crystal	space group	theory	remark	mixing energy relative to Pd₅Zn and Pd₅Ag in the C2/m structure [meV/atom]
Pd₁₀ZnAg	C2/m, no. 12	optB86b-vdW	doubtful: it includes the strain energy of another functional's geometry	-3.063